r2SCAN meta-GGA gives YAg2Zn4 (space group I4/mmm, #139) a volume-specific absorption cross-section σ_abs/V of a small sphere in H₂O (400–700 nm) of 15 μm²/μm³ and a volume-specific absorption cross-section σ_abs/V of a small sphere in H₂O (700–1350 nm) of 5.0 μm²/μm³.
r²SCAN + SOC predicts that Rb6AlP3 (space group P21/m, #11) has a valence-band spin splitting of 0.00 meV, a valence-band spin-splitting coefficient α of 0.00 eV Å, a CB spin splitting of 0.00 meV and a spin-splitting strength α in the conduction band of 0.00 eV Å.
r²SCAN+U shifted to the HSE06 gap gives BaMoF6 (space group P-1) a principal refractive index at 589 nm (axis inclined 42° to c) of 1.62, an index of refraction at 589 nm along a principal axis tilted 37° from b of 1.67 and a refractive index at 589 nm in a direction 45° from the a axis of 1.70.
r²SCAN+rVV10 gives Y5PtBi2 (space group Pnma, #62) an E_form of -0.98 eV per atom.